DFT results

Crystal & Symmetry & System & Functional & Result & measured \\
\hline
LaTi2Rh2 & I4/mmm & compare: mixture & BEEF-vdW & energy of formation ΔEf at the BEEF-vdW level -0.627 eV atom⁻¹; BEEF-vdW ensemble standard deviation of the formation energy 0.135 eV atom⁻¹; spread in the energy relative to the mixture of competing phases 70 meV/atom; proportion of ensemble members predicting it to be more stable than the competing-phase mixture 21 % & - \\
Ta5N6 & P6_3/mcm & compare: mixture & BEEF-vdW & energy of formation ΔEf at the BEEF-vdW level -1.036 eV atom⁻¹; BEEF-vdW ensemble standard deviation of the formation energy 0.210 eV atom⁻¹; spread in the energy relative to the mixture of competing phases 38 meV/atom; proportion of ensemble members predicting it to be more stable than the competing-phase mixture 40 % & - \\
ZrTi4N & C2/c & compare: mixture & BEEF-vdW & energy of formation ΔEf at the BEEF-vdW level -0.581 eV atom⁻¹; BEEF-vdW ensemble standard deviation of the formation energy 0.077 eV atom⁻¹; spread in the energy relative to the mixture of competing phases 11 meV/atom; proportion of ensemble members predicting it to be more stable than the competing-phase mixture 0.00 % & - \\
rock-salt ZrN & Fm-3m & compare: structure & BEEF-vdW & energy of formation ΔEf at the BEEF-vdW level -1.664 eV atom⁻¹; BEEF-vdW ensemble standard deviation of the formation energy 0.237 eV atom⁻¹; ensemble spread of the energy difference from the lower-energy structure in the trial report 10 meV/atom; proportion of the ensemble in which it is energetically favoured over the lower-lying structure from its trial report 19 % & formation enthalpy -364.91 kJ/mol (298 K) \\
BiSc6S4 & Cmcm & compare: mixture & BEEF-vdW & energy of formation ΔEf at the BEEF-vdW level -1.494 eV atom⁻¹; BEEF-vdW ensemble standard deviation of the formation energy 0.166 eV atom⁻¹; spread in the energy relative to the mixture of competing phases 9 meV/atom; proportion of ensemble members predicting it to be more stable than the competing-phase mixture 4 % & - \\
Bi5Ir2O12 & C2/m & compare: mixture & BEEF-vdW & energy of formation ΔEf at the BEEF-vdW level -1.059 eV atom⁻¹; BEEF-vdW ensemble standard deviation of the formation energy 0.220 eV atom⁻¹; spread in the energy relative to the mixture of competing phases 11 meV/atom; proportion of ensemble members predicting it to be more stable than the competing-phase mixture 3 % & - \\
ZrTaN3 & Ibca & compare: mixture & BEEF-vdW & energy of formation ΔEf at the BEEF-vdW level -1.239 eV atom⁻¹; BEEF-vdW ensemble standard deviation of the formation energy 0.237 eV atom⁻¹; spread in the energy relative to the mixture of competing phases 12 meV/atom; proportion of ensemble members predicting it to be more stable than the competing-phase mixture 90 % & - \\